Task: estimate the SG4 result for orthorhombic CrVB₈ (Pmn2₁, #31) (at 8 GPa).
Answer: average DOS within approximately ±0.4 eV of the Fermi level 0.242 states/eV per atom